Formula & System & Theory & Remark & Result \\
\hline
the reaction CH3CCH* → CH3CC* + H* on Al/Rh-terminated RhAl(110) & - & rev-vdW-DF2 & not checked against measurements & energy change of the surface reaction, each species adsorbed on its own 0.44 eV \\
clean (100) surface of TiC & etch step ClF3(g) → ClF (on 1 Ti) + 2 F (each on 1 Ti) (ClF3 breaking its Cl-F bond), cell area 1.21 nm² & RPBE//r2SCAN+rVV10 & not checked against measurements & energy of the product relative to the separated reactants -4.21 eV \\
reaction BH$_3$* + F* → BH$_2$* + HF* on the Mo(110) surface & - & r2SCAN+rVV10//rev-vdW-DF2 & not checked against measurements & energy change of the surface reaction, each species adsorbed on its own 1.59 eV \\
reaction CHCHCHCHCHCHO* + O* → CHCHCHCHCHCO* + OH* on the Rh(111) surface & - & optB88-vdW//rev-vdW-DF2 & not checked against measurements & energy change of the surface reaction, each species adsorbed on its own -0.01 eV \\